Calculated properties

At the PBEsol+U level, EuCa2Zn2 in Cmmm shows a magnetic moment per atom of 1.51 μ_B/atom.